DFT results

Crystal  Space group  Method  Equilibrium volume at room temperature (r2SCAN + phonons) [Å³ per atom]
Au2NbTi2B4  P-3  r2SCAN, at 300 K with vibrations  11.92